Computed values

| formula | symmetry | case | functional | remark | work function φ [eV] |
|---|---|---|---|---|---|
| MgY₂ | Cmcm, no. 63 | (001)-oriented surface, 10.8 Å thin film | HSE06 hybrid DFT | - | 3.43 |
| HfPd₂Sn | - | film with its surfaces parallel to the (110) planes, t ≈ 9 Å, outermost Hf atoms replaced with Zr | rMS-RPBEl | - | 3.89 |
| MnPSe4 | C2/m | sheet, 1 layer | HSE06 hybrid DFT | - | 5.37 |
| LaPdCuSn₂ | P2₁/m, no. 11 | (010)-oriented surface, 6.7 Å thin film | HSE06 hybrid DFT | - | 3.95 |
| Pd5Ag2 | C2/c | (001) surface, 10.7 Å film | r²SCAN+rVV10 | - | 4.77 |
| WRhPt | Imm2, no. 44 | (100)-oriented surface, 6.8 Å thin film | DFT (PBEsol) | - | 4.67 |
| V₃Cr₅ | P4/mmm, no. 123 | (110)-oriented surface, 4.0 Å thin film | r²SCAN+rVV10 | - | 4.82 |
| CaRhZn | Pnma, no. 62 | (110)-oriented surface, 11.1 Å thin film | r²SCAN+rVV10 | - | 3.34 |
| BaMg2Au | Cmcm | (001) surface, 12.6 Å film | HSE06 hybrid DFT | - | 3.10 |
| Ca₆IrAg₅ | Cmmm, no. 65 | (100)-oriented surface, 7.6 Å thin film | N12 | - | 2.64 |
| molybdenum digermanide | P6₂22, no. 180 | (0001)-oriented surface, 13.5 Å thin film | DFT-LDA | - | 4.58 |
| Ti₂NbCo | P4/mmm, no. 123 | (110)-oriented surface, 6.4 Å thin film | DFT-LDA | - | 3.77 |
| Ti₂V₃C₄ | C2/m, no. 12 | (001)-oriented surface, 12.7 Å thin film | vdW-DF3-opt1 | - | 3.34 |
| Co₂Si₃ | P3̄m1, no. 164 | (0001)-oriented surface, 4.6 Å thin film | HLE17 | doubtful: a missing or small moment may come from starting with too little spin, or none | 5.81 |
| MgTaRh2 | P4/mmm | (110) surface, 8.6 Å film | rev-vdW-DF2 | - | 4.65 |
| Y3PdAl3Si2 | P-62m | (10-10) surface, 5.9 Å film | mBEEF | - | 3.31 |